{"compound": "reaction Mo(PhEt)2(g) + 8 N2H4(g) → Mo(s) + 16 HCN(g) + 18 H2(g)", "system": "PhEt: ethylbenzene", "method": "ωB97M-V with measured sublimation enthalpies", "remark": "this method missed its lab check", "enthalpy of reaction at 298 K [eV]": 13.67}